Calculated properties

| Formula | Space group | System | Method | Magnetization M [μB/atom] |
|---|---|---|---|---|
| SrCrF4 | I4/mcm | spins antiparallel between neighbouring (101) planes | LDA+U | 0.00 |
| Mn3FePd2 | P4/mmm | - | GGA-PBEsol | 1.88 |
| CoNi5 | P4/mmm | +0.5% (001) biaxial strain | HSE03 | 1.00 |
| Ag2MnF6 | C2/m | - | vdW-DF-C09 | 0.33 |